crystal	symmetry	system	method	remark	defect formation energy [eV]
Ni4HfP2	P4_2/mnm	neutral P vacancy (V_P), 28-atom cell, from the pure elements	AM05	doubtful: it includes the strain energy of another functional's geometry	3.8
ordered In0.25Ga0.75As0.125Sb0.875	Cm	neutral Ga vacancy (V_Ga) (site 4 of 6), 48-atom cell, from the pure elements	DFT (PBEsol)	doubtful	1.3
ordered In0.75Ga0.25P	P-4m2	neutral P vacancy (V_P) (next to 2 Ga and 2 In), 32-atom cell, from the pure elements	DFT-LDA	doubtful: it includes the strain energy of another functional's geometry	2.9
MgLa7	Fm-3m	neutral La vacancy (next to 12 La), 32-atom cell, Mg-rich	SevenNet-0 (machine-learned potential)	-	0.4
PtRh2Zr5	Fmmm	neutral B interstitial (B_i), 32-atom cell, from the pure elements	r2SCAN meta-GGA	-	-0.2
MoCu2Cl6	-	neutral Cu vacancy (V_Cu) in a sheet, 36-atom cell, from the pure elements	PET-OMat-S (machine-learned potential)	-	0.2
SnPd2Ca	Pmmn	neutral Pd vacancy (V_Pd), 32-atom cell, from the pure elements	PET-OMat-S (machine-learned potential)	-	1.0
Zn4STe3	Amm2	neutral Te interstitial, 32-atom cell, from the pure elements	HSE06 hybrid DFT	-	1.9
ordered Hg0.25Zn0.75S0.25Te0.75	Amm2	neutral Te vacancy (V_Te) (next to 4 Zn), 32-atom cell, from the pure elements	HSE06 hybrid DFT	-	3.2
NiPt2Ge4	R-3m	neutral Ge vacancy (V_Ge) (6-fold site), 28-atom cell, from the pure elements	r2SCAN meta-GGA	-	1.6
GaPd12Sb3	P4/mmm	neutral Pd on the Sb site (Pd_Sb) (site 2 of 2), 32-atom cell, from the pure elements	DFT (PBEsol)	-	1.2
Rh2PtCuAl8	C222	neutral Al-on-Cu antisite, 48-atom cell, from the pure elements	HSE06 hybrid DFT	doubtful: it includes the strain energy of another functional's geometry	0.7